Calculated properties

LiFeAlH6 (P6_3) | r2SCAN | energy required to liberate one H2 molecule 0.24 eV per molecule | weight fraction released as H2 in the first step 4.73 %
LiBeH3 (C2) | r2SCAN (remark: the crystal is unstable) | energy required to liberate one H2 molecule 0.15 eV per molecule
Na2GaH5 (I4_1/amd) | r2SCAN+rVV10 (remark: the crystal is unstable) | energy required to liberate one H2 molecule -0.16 eV per molecule
Na2PdH4 (I4/mmm), species: H2, start: crystal | r2SCANh | energy required to liberate one H2 molecule 0.64 eV per molecule | weight fraction released as H2 in the first step 1.29 %
KCoH3 (P63/mmc) | r2SCAN | energy required to liberate one H2 molecule 0.30 eV per molecule | weight fraction released as H2 in the first step 1.00 %
KNa2Mg2H7 (I4/mmm) | r2SCAN+rVV10 (remark: the crystal is unstable) | energy required to liberate one H2 molecule 0.79 eV per molecule
orthorhombic CsMgH3 | r2SCAN | energy required to liberate one H2 molecule 0.87 eV per molecule | weight fraction released as H2 in the first step 0.31 %
SrMgH4 (Cmc2_1) | r2SCAN | energy required to liberate one H2 molecule 0.94 eV per molecule | weight fraction released as H2 in the first step 1.74 %
CaYRuH6 (F-43m) | r2SCAN (remark: the crystal is unstable) | energy required to liberate one H2 molecule 0.14 eV per molecule
Li3RhH4 (Cmcm) | r2SCAN | energy required to liberate one H2 molecule 1.36 eV per molecule | weight fraction released as H2 in the first step 0.86 %
LiPdH3 (Pm-3m) | r2SCAN (remark: the crystal is unstable) | energy required to liberate one H2 molecule -0.11 eV per molecule
K3Mg2H7 (I4/mmm) | r2SCAN | energy required to liberate one H2 molecule 1.14 eV per molecule | weight fraction released as H2 in the first step 0.58 %
Rb2Mg3H8 (C2/m) | r2SCAN (remark: the crystal is unstable) | energy required to liberate one H2 molecule 0.41 eV per molecule
Sr2PtH6 (Cmce) | r2SCAN | energy required to liberate one H2 molecule 1.09 eV per molecule | weight fraction released as H2 in the first step 0.89 %
KFeAlH6 (Imma) | r2SCAN (remark: the crystal is unstable) | energy required to liberate one H2 molecule -0.24 eV per molecule
K2LiMnH6 (P-3m1) | r2SCAN | energy required to liberate one H2 molecule 0.54 eV per molecule | weight fraction released as H2 in the first step 2.07 %